DFT results

Task: estimate the r2SCAN result for Ti2GeN (P6_3/mmc, hexagonal).
Answer: mean Bader basin volume (Ti) 9.4 Å³, mean Bader basin volume (Ge) 20.8 Å³ and mean Bader basin volume (N) 11.5 Å³

Task: estimate the r2SCAN+rVV10 result for radium calcium bromide (RaCaBr4) (P2/c, monoclinic).
Answer: mean Bader basin volume (Ra) 31.3 Å³, mean Bader basin volume (Ca) 14.3 Å³ and mean Bader basin volume (Br) 41.9 Å³

Q: What does r2SCAN give for hafnium titanium boride (HfTi2B6) (P6/mmm, hexagonal)?
A: The mean Bader basin volume (Hf) is 11.0 Å³, the mean Bader basin volume (Ti) is 8.6 Å³ and the mean Bader basin volume (B) is 8.8 Å³.

Task: estimate the r2SCAN result for strontium gold aluminum silicide (Sr2Au3Al4Si) (P-4m2, tetragonal).
Answer: mean Bader basin volume (Sr) 18.5 Å³, mean Bader basin volume (Au) 34.9 Å³, mean Bader basin volume (Al) 10.1 Å³ and mean Bader basin volume (Si) 27.2 Å³

Task: estimate the r2SCAN result for magnesium cobalt aluminum silicide (Mg3CoAl3Si2) (P-62m, hexagonal).
Answer: mean Bader basin volume (Mg) 5.9 Å³, mean Bader basin volume (Co) 30.6 Å³, mean Bader basin volume (Al) 10.4 Å³ and mean Bader basin volume (Si) 33.5 Å³

Q: What does r2SCAN give for the Ca-La-Rh compound CaLaRh4 (F-43m, cubic)?
A: The mean Bader basin volume (Ca) is 12.5 Å³, the mean Bader basin volume (La) is 19.9 Å³ and the mean Bader basin volume (Rh) is 19.2 Å³.

Task: estimate the r2SCAN+rVV10 result for thallium indium chloride (TlIn5Cl6) (C2/m, monoclinic).
Answer: mean Bader basin volume (Tl) 33.1 Å³, mean Bader basin volume (In) 28.5 Å³ and mean Bader basin volume (Cl) 30.8 Å³

Q: What does r2SCAN give for K2Pt(CN)4Br2 (P2_1/c, monoclinic)?
A: The mean Bader basin volume (K) is 21.2 Å³, the mean Bader basin volume (Pt) is 14.9 Å³, the mean Bader basin volume (C) is 10.6 Å³, the mean Bader basin volume (N) is 22.4 Å³ and the mean Bader basin volume (Br) is 39.3 Å³.

Task: estimate the r2SCAN result for the Ag-Al compound Ag2Al3 (R-3m, rhombohedral).
Answer: mean Bader basin volume (Ag) 20.2 Å³ and mean Bader basin volume (Al) 13.9 Å³

Task: estimate the r2SCAN result for the Pd-Cu-Al compound Pd2CuAl (I4/mmm, tetragonal).
Answer: mean Bader basin volume (Pd) 18.3 Å³, mean Bader basin volume (Cu) 11.3 Å³ and mean Bader basin volume (Al) 6.5 Å³

Q: What does r2SCAN+rVV10 give for AgPbOBr (P4/nmm)?
A: The mean Bader basin volume (Ag) is 21.3 Å³, the mean Bader basin volume (Pb) is 32.4 Å³, the mean Bader basin volume (O) is 14.1 Å³ and the mean Bader basin volume (Br) is 32.6 Å³.

Q: What does r2SCAN+U give for Ni5Te2O12 (C2, monoclinic)?
A: The mean Bader basin volume (Ni) is 8.6 Å³, the mean Bader basin volume (Te) is 8.6 Å³ and the mean Bader basin volume (O) is 12.9 Å³.